LAK on r²SCAN geometries run on Ga-doped Si3Ge (P-4m2, 3.12% of Ge sites substituted, 3.8×10²⁰ cm⁻³), long-range-ordered alloy, regularly spaced neutral dopants, constrained to the pristine r2SCAN cell, no SO coupling (remark: not checked against measurements) finished: Fermi level below the valence band edge (undoped host with as many holes in rigid bands) = 0.182 eV, density of states at the Fermi level (undoped host with as many holes in rigid bands) = 3.4e+21 per eV per cm³
LAK on r²SCAN geometries run on Al-substituted SiGe (F-43m, Si-site dopant fraction 6.25%, dopant concentration 1.5×10²¹ cm⁻³), long-range-ordered alloy, regularly spaced neutral dopants, constrained to the pristine r2SCAN cell, no SO coupling (remark: not checked against measurements) finished: Fermi level below the valence band edge (undoped host with as many holes in jellium) = 0.440 eV
HSE06 on r²SCAN+rVV10 geometries run on 2H-WS2 (P63/mmc) doped on the S site to P/(P + S) = 6.25% (2.3×10²¹ cm⁻³), layered crystal in bulk form, neutral dopant superlattice, r2SCAN+rVV10 cell parameters of the undoped host, SOC excluded (remark: not checked against measurements) finished: Fermi level below the valence band edge (undoped host with as many holes in rigid bands) = 0.745 eV, density of states at the Fermi level (undoped host with as many holes in rigid bands) = 9.6e+21 per eV per cm³
LAK on r²SCAN geometries run on Si3Ge (P-4m2) with In on 1.04% of the Si sites (3.8×10²⁰ cm⁻³), ordered alloy, periodic array of neutral dopants, site beside 2 Si and 2 Ge, at the undoped r2SCAN lattice, site symmetry mm2, no spin-orbit coupling (remark: not checked against measurements; another form is close in energy, and other methods may prefer it) finished: Fermi level below the valence band edge = 0.153 eV, Fermi level below the conduction band edge = 0.957 eV